Formula & Symmetry & Case & Method & Remark & Result \\
\hline
famatinite-type Cu$_3$AsSe$_4$ & - & - & PBE+D3 & - & density of states N(E) averaged over approximately E$_F$ ± 0.2 eV 0.304 states/eV per atom \\
monoclinic CdSn$_2$O$_3$ & C2/m, #12 & -2.4% uniaxial strain parallel to [010] & r2SCAN+D3(BJ)-ATM & - & average volume per atom 17.3 Å³/atom \\
rock-salt SnAs & Fm$\bar{3}$m, #225 & - & AM05 & - & formation energy -0.09 eV per atom \\
cubic CuPtSb & F$\bar{4}$3m, #216 & - & SevenNet-l3i5 (machine-learned potential) & without LO-TO splitting & highest phonon wavenumber at q = 0 (without LO–TO splitting) 173 cm^-1 \\
La2CuVS6 & Fm-3m & - & SevenNet-0 (machine-learned potential) & - & longitudinal sound velocity v$_l$ (polycrystalline) 4.766 km/s; transverse acoustic velocity v$_T$ in polycrystalline form 2.016 km/s; θ$_D$ from elastic constants 251.6 K \\
Zr2Nb3C2N3 & R3m & at 12 GPa & vdW-DF2 & - & density of states N(E) averaged over approximately E$_F$ ± 0.2 eV 0.362 states/eV per atom \\
orthorhombic Ti$_6$Co$_3$Al$_7$ & Pmm2, #25 & +3.6% shear, axes [100] and [010] & EAM (force field) & - & strain-induced change in total energy 3.620 meV per atom; shear stress τ 2.007 GPa \\
tetragonal InBN$_2$ & P$\bar{4}$m2, #115 & - & LDA & - & average volume per atom 9.8 Å³/atom \\